Computed values

compound  space group  case  functional  result
LiTlBr₂Cl₂  Cm  1/1 superlattice  LDA  energy of formation -1.3 eV per atom
delafossite CuAlO2  R-3m  -  HSE06  theoretical band gap 3.5 eV
SrFeCoP₂  I4̄m2  -  HSE06  energy of formation -0.5 eV per atom
Ba₂Pt₂InSnGe₄  P4mm  1/1 superlattice  HSE06  theoretical band gap 0.0 eV